First-principles data

Dilute oxygen substituting for nitrogen in Ti7VN8 (Fm-3m) was studied in DFT-r2SCAN (remark: with a chemical potential of -2.14 eV for the replaced atom), where its solution energy relative to the elemental solute equals -3.88 eV.
A dilute Zn solute in MnCu7 (Fm-3m) was studied in DFT-r2SCAN (remark: it replaces Mn; with a chemical potential of -0.18 eV for the replaced atom), where its solution energy relative to the elemental solute equals -0.60 eV.
A dilute As solute in LaMnSi2 (Cmcm) was studied in DFT-r2SCAN (remark: it replaces Si; with a chemical potential of -0.33 eV for the replaced atom), where its solution energy relative to the elemental solute equals -0.80 eV.
A dilute Pt solute in L12 TiAl3 (Pm-3m) was studied in DFT-r2SCAN (remark: it replaces Al; with a chemical potential of -0.22 eV for the replaced atom), where its solution energy relative to the elemental solute equals -2.76 eV.
Within DFT-r2SCAN, a dilute Sr solute in α-diplatinum silicide (remark: it replaces Si; with a chemical potential of -1.88 eV for the replaced atom) is found to have a solution energy relative to the elemental solute of 1.28 eV.
Within r2SCAN+rVV10, a dilute Cu solute in Td-tantalum iridium telluride (remark: it replaces Ir; with a chemical potential of -1.03 eV for the replaced atom) is found to have a solution energy relative to the elemental solute of 0.74 eV.
A dilute Al solute in Nb5N6 (P63/mcm) was studied in DFT-r2SCAN (remark: it replaces Nb; with a chemical potential of -1.92 eV for the replaced atom), where its solution energy relative to the elemental solute equals -2.26 eV.
Within DFT-r2SCAN, a dilute Cu solute in Hf2PdSb3 (P-4m2) (remark: it replaces Pd; with a chemical potential of -1.09 eV for the replaced atom) is found to have a solution energy relative to the elemental solute of -0.30 eV.
A dilute Sb solute in cubic iron germanide was studied in DFT-r2SCAN (remark: it replaces Ge; with a chemical potential of 0.0 eV for the replaced atom), where its solution energy relative to the elemental solute equals 0.99 eV.
Within DFT-r2SCAN, a dilute Cu solute in Ba2IrO4 (I4/mmm) (remark: it replaces Ir; with a chemical potential of -0.37 eV for the replaced atom) is found to have a solution energy relative to the elemental solute of -0.76 eV.
A dilute Mn solute in C15 TiCo2 was studied in DFT-r2SCAN (remark: it replaces Ti; with a chemical potential of -0.82 eV for the replaced atom), where its solution energy relative to the elemental solute equals -0.85 eV.
A dilute Si solute in Nb6Zn7 (R-3m) was studied in DFT-r2SCAN (remark: it replaces Zn; with a chemical potential of -0.38 eV for the replaced atom), where its solution energy relative to the elemental solute equals -1.33 eV.
A dilute Al solute in In8SbAs7 (F-43m) was studied in r2SCAN+rVV10 (remark: it replaces In; with a chemical potential of -0.4 eV for the replaced atom), where its solution energy relative to the elemental solute equals -0.81 eV.
Within DFT-r2SCAN, a dilute Ru solute in Cu3Sn (P63/mmc) (remark: it replaces Cu; with a chemical potential of 0.0 eV for the replaced atom) is found to have a solution energy relative to the elemental solute of 0.36 eV.
Within DFT-r2SCAN, a dilute P solute in MnP-type palladium monosilicide (remark: it replaces Si; with a chemical potential of 0.0 eV for the replaced atom) is found to have a solution energy relative to the elemental solute of 0.55 eV.
Within DFT-r2SCAN, a dilute Co solute in WC-type molybdenum mononitride (P-6m2) (remark: it replaces Mo; with a chemical potential of 0.0 eV for the replaced atom) is found to have a solution energy relative to the elemental solute of 0.49 eV.